Calculated properties

- AlB2-type MnB2, [0001], [11-20] shear strain component = +3.38%: SevenNet-l3i5 (machine-learned potential) highest Gamma-point phonon wavenumber of the calculated cell 895.1 cm⁻¹, E_strained − E_unstrained 1.225 meV per atom, tangential stress 1.552 GPa
- Nb2FePtSn2 in I-42d, -1.5% (100) biaxial strain: PBEsol (remark: without LO-TO splitting) highest optical phonon frequency at Γ 284 cm⁻¹